Simulation summary

α-cristobalite SiO2(101) with 4.9 single silanols per nm², reaction O-Sn(NMe2)3* + NH3 → O-Sn(NH2)(NMe2)2* + HNMe2 (co-reactant's ligand exchange; following O-H* + Sn(NMe2)4 → O-Sn(NMe2)3* + HNMe2; the grafted Sn is bonded to one O of the surface), 1.63 nm² cell
functional: r2SCAN+rVV10
lower bound on the magnitude of the imaginary frequency at the transition state: 629 1/cm

(100) silicon with a 2×1 dimer reconstruction and every dimer atom singly Cl-terminated, etch step (*Si)2(*SiCl)SiCl + MeOH(g) → (*Si)2(*SiCl)Si(OCH3) + HCl(g) (MeOH replacing Cl), cell area 1.18 nm²
functional: r2SCAN+rVV10
remark: so low a frequency is only rough
transition-state imaginary frequency ν‡ (lower limit): 94 1/cm